Computed values

compound	space group	functional	result
RbNaMg2Bi2	P4mm	GGA-PBEsol	G_Hill 9.57 GPa; VRH Young's modulus 24.30 GPa; C11 50.73 GPa; C12 6.06 GPa; C13 11.05 GPa
Cs2Pd2CoS4	Fmmm	GGA-PBEsol	G_Hill 8.27 GPa; VRH Young's modulus 22.28 GPa; largest atomic spin magnetic moment 0.934 μ_B; isotropic Poisson ratio (VRH) 0.347; longitudinal sound speed in the polycrystalline material 2.696 km s⁻¹; vt (polycrystal) 1.303 km s⁻¹
Sr2GaBiO6	C2/m	MACE-MPA-0 (machine-learned potential)	G_Hill 42.85 GPa; VRH Young's modulus 115.4 GPa; isotropic Poisson ratio (VRH) 0.346; longitudinal sound speed in the polycrystalline material 5.217 km s⁻¹; vt (polycrystal) 2.531 km s⁻¹; Debye temperature from elastic constants 354.3 K
Mg2Cd2ZnTe5	I-4m2	PET-MAD-S 1.6 (machine-learned potential)	G_Hill 14.45 GPa; VRH Young's modulus 38.51 GPa; C11 61.44 GPa; C12 19.59 GPa; C13 32.48 GPa; C33 52.20 GPa
tetragonal copper scandium aluminum sulfide Cu₂ScAlS₄	I4̄2m	GGA-PBEsol	G_Hill 16.63 GPa; VRH Young's modulus 46.84 GPa; C11 103.9 GPa; C12 91.23 GPa; C13 72.45 GPa
hexagonal vanadium zinc nitride V₂ZnN	P6₃/mmc	MACE-MPA-0 (machine-learned potential)	G_Hill 82.46 GPa; VRH Young's modulus 213.3 GPa; C11 251.1 GPa; C12 101.1 GPa; C13 141.4 GPa; C33 301.7 GPa
monoclinic La₂Gd₂O₃N	Pm	SevenNet-l3i5 (machine-learned potential)	G_Hill 54.62 GPa; VRH Young's modulus 145.8 GPa; highest phonon frequency at q = 0 for the cell used in the calculation 386.3 cm^-1; isotropic Poisson ratio (VRH) 0.334; longitudinal sound speed in the polycrystalline material 5.107 km s⁻¹; vt (polycrystal) 2.548 km s⁻¹
hexagonal molybdenum zinc aluminum carbide Mo₄ZnAlC₂	P6̄m2	PET-MAD-S 1.6 (machine-learned potential)	G_Hill 94.15 GPa; VRH Young's modulus 237.1 GPa; C11 267.1 GPa; C12 87.10 GPa; C13 121.3 GPa; C33 291.5 GPa
triclinic Al₆AsP₃Sb₂	P1	PET-MAD-S 1.6+D3(BJ) (machine-learned potential)	G_Hill 38.01 GPa; VRH Young's modulus 96.04 GPa; isotropic Poisson ratio (VRH) 0.263; calculated Vickers hardness (empirical relation) 5.739 GPa; longitudinal sound speed in the polycrystalline material 5.892 km s⁻¹; vt (polycrystal) 3.339 km s⁻¹
hexagonal zirconium gold indium nitride Zr₄AuInN₂	P6̄m2	MACE-MPA-0 (machine-learned potential)	G_Hill 61.60 GPa; VRH Young's modulus 162.3 GPa; C11 228.7 GPa; C12 97.47 GPa; C13 112.8 GPa; C33 228.8 GPa
ZnTiN2	I-42d	PET-OMat-S (machine-learned potential)	G_Hill 56.81 GPa; VRH Young's modulus 151.6 GPa; C11 199.5 GPa; C12 119.8 GPa; C13 130.2 GPa; C33 210.7 GPa
rhombohedral MgCaSrN₆C₆O₆	R3	MACE-MPA-0 (machine-learned potential)	G_Hill 34.82 GPa; VRH Young's modulus 90.70 GPa; highest phonon frequency at q = 0 for the cell used in the calculation 1498 cm^-1; isotropic Poisson ratio (VRH) 0.302